First-principles data

DFT-r2SCAN predicts that FeSi2 (space group Fm-3m) has a shear modulus of 37 GPa and a Young's modulus of 104 GPa. In the lab, FeSi2 (Cmce) shows a Young's modulus of 205 GPa.